formula; symmetry; case; functional; remark; result
substitutional N on the O site in an a-HfO2/a-SiO2 stack between TiN(001) electrodes with an excess of 1.7 O per nm²; -; 7.2 Å from the electrode's outer plane at interface 1 (with the amorphous HfO2), in the amorphous HfO2, at a site bonded to 3 Hf, 8.6×10¹³ per cm²; DFT-HSE06; "one site in one model; includes a wider rearrangement of the stack; not checked against measurements"; defect formation energy for electrons exchanged with the electrode Fermi level, with respect to N2 and O2 molecules 2.75 eV
HN(CH3)2–NiSi(010) adsorption system (nickel/silicon surface termination, Miller indices in the b < a < c setting); -; -; detailed balance with unit sticking on RPBE//rev-vdW-DF2; the same calculation in rev-vdW-DF2 missed its lab check on binding energies; "log10 k_des(200 °C) in s⁻¹ 12.4; log10 k_des(300 °C) in s⁻¹ 13.2; log10 k_des(400 °C) in s⁻¹ 13.7"
β-Ga2O3; C2/m; S on O's site next to interstitial O, in its lowest form at each charge; DFT-r2SCAN; "the pair may not be bound; its two charges lie on unlike sites or axes; one charge would lose its carrier to a band; not checked against measurements"; "transition level (0/-2) above Ev 3.19 eV; pressure dependence of the (0/-2) level above EV, d(ET − EV)/dP 36 meV/GPa; ∂(E_CBM − ε(0/-2))/∂P 9 meV/GPa"
near-interface Si dangling bond backed by three O, SiO2 on Si(110); -; 4.3 Å into the amorphous SiO2 from interface 2, total charge 0, reaction: Si-H + HF → Si-F + H2; RPBE; "one path at one site in one model; not checked against measurements"; barrier height for the reverse reaction 2.49 eV
perovskite BaZrO3 supercell of 8 formula units with 1 Zr replaced by Y and 1 H added interstitially; -; zero-stress geometry in P1, lowest-energy atomic arrangement found, axes chosen so that apc ≤ bpc ≤ cpc; PBEsol on r2SCAN+rVV10 geometries; not checked against measurements; "mean Ba Born charge Z* parallel to a 2.70 e; average Z*bb(Ba) 2.72 e; average Born effective charge of Ba along the c axis 2.78 e; mean Zr Born charge Z* parallel to a 5.97 e; average Z*bb(Zr) 5.82 e; average Born effective charge of Zr along the c axis 5.98 e"
In-Ga-Zn oxide (amorphous, 5:1:6 metal atomic ratio); -; "O atom (bonded to 3 In and 1 Zn; 2.64 Å from the defect) at interstitial H (charge +1; as a hydroxyl; nearest metals Zn at 2.4 Å, Ga at 2.6 Å, Zn at 2.6 Å, Zn at 2.7 Å and In at 2.8 Å)"; LAK on r2SCAN geometries; "such values missed their lab check; a learned potential made the glass"; ¹⁷O quadrupole coupling C_Q (eQV_zz/h) 3.85 MHz
the reaction PF* → F* + P* on Al-terminated NiAl(100); -; -; optB88-vdW//rev-vdW-DF2; not checked against measurements; reaction energy for separately adsorbed reactants and products -1.97 eV
clean Mo(110) surface; -; "surface Mo atom (bonded to 10 Mo, and to N of the adsorbate; 0.1 Å above the adsorbate-free surface's top heavy atom) beside intact adsorbed MeNH2, surface coverage 0.89 nm⁻²"; PBEsol ΔSCF on r2SCAN+rVV10 geometries; its lab check passed, but had no case like this; "Mo 3d5/2 BE (vs. EF, one-point calibration to experiment) 227.82 eV; Mo 3d5/2 core-level shift with respect to the substrate line -0.08 eV"
Ru substituting for one Si atom in the top layer of Si/Ti-terminated Ti5Si3(0001); -; -; RPBE on rescaled rev-vdW-DF2 geometries; the same calculation in rev-vdW-DF2 missed its lab check on pure metals; Ru-for-Si substitution energy vs. solid ruthenium and silicon 1.12 eV
amorphous Ga-Zn oxide (Ga:Zn = 5:1); -; "Ga atom (bonded to 6 O; 3.61 Å from the defect) at an O vacancy holding two H (charge +2; as one H on metal and a hydroxyl; the missing O was bonded to 3 Ga; nearest metals Ga at 1.8 Å, Ga at 1.8 Å, Ga at 2.5 Å, Ga at 3.3 Å and Ga at 3.4 Å)"; HSE06 on r2SCAN geometries; "such values missed their lab check; a learned potential made the glass"; ⁷¹Ga quadrupolar coupling constant C_Q 27.9 MHz
baddeleyite-type HfO2; -; V_O–C_O complex, 4-fold Hf-coordinated O site (mean distance 2.20 Å) and 3-fold Hf-coordinated O site (mean distance 2.08 Å), total magnetic moment 1 μB for q = -1 and 0 μB for q = -2, metastable configuration for q = -2; DFT-r2SCAN; this method missed its lab check; "double acceptor level (-1/-2) above Ev 4.21 eV; double acceptor level (-1/-2) below Ec 0.37 eV"
gaseous InCl2(NHtBu); -; name: (tert-butylamido)dichloroindium; binary-encounter-Bethe (BEB) theory on G0W0 levels//ωB97X-D3(BJ); this method missed its lab check; maximum of the total ionization cross section σ_ion(E) for electron collisions 24.6 Å²
gaseous Mo(CO)3(PH3); -; name: tricarbonyl(phosphine)molybdenum; binary-encounter-Bethe (BEB) theory on G0W0 levels//ωB97X-D3(BJ); not checked against measurements; "maximum of the total ionization cross section σ_ion(E) for electron collisions 21.2 Å²; peak position of the electron-impact ionization cross section 76 eV"
SiMe4 adsorbed on fluorinated rutile TiO2(110), with 5.2 terminal F and 5.2 bridging F per nm²; -; coverage 0.87 per nm², intact; r2SCAN+rVV10; the surface is metastable, as it has a lower form; minimum nonbonded H(ads)···Ti(surf) distance 3.51 angstrom
In-Ga-Zn oxide (amorphous, 1:4:1 metal atomic ratio); -; "Ga atom (with a share of the trapped electrons; neighbours O at 1.93, 1.94 and 1.94 Å; nearest metal Ga at 2.42 Å; 5.1 Å from the defect) at an O vacancy holding one H (charge -1; as H on metal; the missing O was bonded to 2 Ga; nearest metals Ga at 1.9 Å, Ga at 2.3 Å, Zn at 2.6 Å, Ga at 2.9 Å and Zn at 3.0 Å)"; DFT-r2SCAN; "a learned potential made the glass; metals trap two of the electrons, and in HSE06 such forms are almost never as stable as charge +1"; ns(defect) − ns(no defect) within the same atom's sphere 0.15
In-Ga-Zn oxide (amorphous, 1:3:2 metal atomic ratio); -; "O atom (bonded to 2 Ga and 1 Zn; 3.69 Å from the defect) at an O vacancy (charge +2; the missing O was bonded to 1 In, 2 Ga and 1 Zn; nearest metals In at 2.0 Å, Ga at 2.3 Å, Zn at 2.4 Å, Ga at 2.4 Å and In at 2.7 Å)"; LAK on r2SCAN geometries; "such values missed their lab check; a learned potential made the glass; includes a lasting rearrangement of the glass"; ¹⁷O quadrupole coupling C_Q (eQV_zz/h) -4.50 MHz
In-Ga-Zn oxide (amorphous, 2:3:1 metal atomic ratio); -; "O atom (bonded to 1 In and 2 Ga; to 2 In and 2 Ga without the defect; 2.56 Å from the defect) at interstitial H (charge -1; as a hydroxyl; nearest metals Zn at 2.4 Å, In at 2.5 Å, In at 2.5 Å, Ga at 2.7 Å and Ga at 2.7 Å)"; DFT-r2SCAN; "not checked against measurements; a learned potential made the glass; metals trap two of the electrons, and in HSE06 such forms are almost never as stable as charge +1; without the cell's charged background, about 0.2 eV higher per unit of positive charge; with the core hole its sign may differ"; "O 1s BE shift (initial state only) vs. mean O BE of the defect-free film 0.45 eV; initial-state ΔBE(O 1s) vs. the same atom without the defect -0.02 eV"
SiF2CH3 on the Si/Ti-terminated C54 TiSi2(131) surface (a < b < c setting); -; -; rev-vdW-DF2; -; "shortest Si-Si bond length at the adsorbate/surface interface 2.49 angstrom; closest Si(ads)–Ti(surf) contact 2.84 angstrom; closest F(ads)–Ti(surf) contact 2.08 angstrom; internal C-H bond length of the adsorbate 1.10 angstrom; internal C-Si bond length of the adsorbate 1.88 angstrom; r_max(Si–F), adsorbate-internal bonds 1.82 angstrom"
quartz (SiO2); P3221, no. 154; Tc_Si center, charge -1, spin 2, about C2 symmetry, nucleus: O with 1 Si at 1.58 Å and 1 Tc at 1.96 Å, 1.96 Å from the atom with the most spin, mean of 2 alike; DFT-HSE06; -; "smallest-magnitude principal value of the ¹⁷O hyperfine tensor -2.90 MHz; principal component of A(¹⁷O) with the second-largest magnitude -6.69 MHz; ¹⁷O HFC principal value Aii (greatest in magnitude) -11.5 MHz; core spin-polarisation contribution to A_iso(¹⁷O) 3.54 MHz"
Ta; Im-3m, no. 229; In solute substituting for Ta at the edge dislocation with Burgers vector 1/2⟨111⟩, Burgers vector b = 1/2⟨111⟩, ξ = ⟨112⟩, glide on (110), linear defect density of 1 per 8.0 Å; RPBE on PBEsol geometries; the same calculation in r2SCAN missed its lab check; segregation energy to the dislocation, sign chosen so that positive means attraction 0.20 eV
cubic Sc2O3; Ia-3, no. 206; Mo_i center; DD-RSH-CAM; "a lower state may be missing; a further charge may be stable; this method missed its lab check"; "most positive thermodynamically stable charge state 6 e; lowest thermodynamically stable charge state 0.00 e"
tetragonal GeO2; -; Si_Ge–Ga_Ge complex, charge 0, spin 1/2, about Cs symmetry, nucleus: Ge with 6 O at 1.88 to 1.93 Å, 4.29 Å from the atom with the most spin; DFT-HSE06; the isotropic part lacks core polarization; "smallest-magnitude principal value of the ⁷³Ge hyperfine tensor 0.97 MHz; germanium-73 hyperfine tensor eigenvalue with the middle absolute value 0.98 MHz; ⁷³Ge A-tensor eigenvalue of largest magnitude 1.01 MHz"
amorphous In-Ga-Zn oxide (In:Ga:Zn = 10:1:1); -; "Zn atom (bonded to 5 O; 3.36 Å from the defect) at interstitial H (charge +1; as a hydroxyl; nearest metals In at 2.5 Å, In at 2.6 Å, In at 2.6 Å, In at 2.7 Å and In at 3.2 Å)"; LAK on r2SCAN geometries; "such values missed their lab check; a learned potential made the glass"; ⁶⁷Zn quadrupole coupling constant (C_Q) -16.6 MHz
solvated intermediate in oxidation of the Si-Si bond of cluster Si(SiH3)(OH)2-SiH3 (Si model) by HO2⁻ in aqueous solution; -; "4 further explicit waters, etchant at 1 mol/L, multistep oxidation; at this point: adduct"; B3LYP-D4/C-PCM; -; Si–Si_LG distance (LG: leaving group) 2.441 angstrom
TaCl5 + In(CH3)3 → Ta(CH3)Cl4 + In(CH3)2Cl (gas-phase ligand exchange); -; -; CCSD(T)//ωB97X-D3(BJ); not checked against measurements; ΔrH(298 K) -32.4 kJ/mol
reconstructed, unterminated β-Si3N4(0001) slab; -; one impact of a neutral 25 eV Ar atom, normally incident, aimed 1.78 Å from N at depth 0.8 Å and 0.46 Å from Si at depth 1.9 Å, substrate temperature 0 K, depths relative to the highest substrate atom, negative above it; r2SCAN molecular dynamics; one trajectory, not a mean; "projectile depth position (t = 1.2 fs) -2.12 angstrom; projectile depth position (t = 7.1 fs) -1.47 angstrom; projectile depth position (t = 13.1 fs) -0.82 angstrom; projectile depth position (t = 19.2 fs) -0.18 angstrom; projectile depth position (t = 26.4 fs) 0.45 angstrom; projectile depth position (t = 28.3 fs) 0.56 angstrom"
amorphous In-Ga oxide (In:Ga = 3:1); -; O atom (bonded to 3 In and 1 Ga at 1.88 to 2.28 Å), defect-free, quenched sample 6; DFT-r2SCAN; "such values missed their lab check; a learned potential made the glass"; "¹⁷O quadrupole coupling C_Q (eQV_zz/h) -3.37 MHz; quadrupole asymmetry parameter η 0.48"
tetragonal SrTiO3; I4/mcm; Re on Ti's site, charge 0, spin 3/2, about C4h symmetry, nucleus: Ti with 6 O at 1.93 to 1.96 Å, 3.92 Å from the atom with the most spin, mean of 6 alike; r2SCAN on HSE06 geometries; some of the distortion may be the host's own; net spin within the atom's Voronoi cell 0.061 electrons
Zr diffusion along the Σ13 (320)[001] symmetric tilt grain boundary in fcc Cu; -; -; DFT-r2SCAN; "this method missed its lab check; may depend on the cell's width"; activation energy for migration of the Zr interstitial or interstitialcy along [2-30] 2.25 eV
the gas-phase ligand exchange NiCl2 + Ga(CH3)3 → Ni(CH3)Cl + Ga(CH3)2Cl; -; -; r2SCAN-D4//ωB97X-D3(BJ); not checked against measurements; ΔrH(298 K) 13.9 kJ/mol
reaction Co(acac)2(g) + CH3CH2OH(g) → Co(s) + CH3CHO(g) + 4 C2H4(g) + 2 CO2(g); -; acac: acetylacetonate; ωB97M-V with measured sublimation enthalpies; this method missed its lab check; enthalpy of reaction at 298 K 2.71 eV
zincblende BP; F-43m, no. 216; N_i center, charge state -1, free-carrier scattering neglected, defect concentration 1 × 10²⁰ cm⁻³; HSE06 (partly with r2SCAN force constants) + T-matrix and Boltzmann transport; "the same calculation in r2SCAN missed its lab check on dopants that give free carriers; may not be converged in the phonon mesh; from a small supercell, whose images affect the defect strongly; rough, as an atom is too loosely held to be harmonic"; "κL at 200 K 445 W/m-K; κL at 400 K 209 W/m-K; κL at 600 K 144 W/m-K"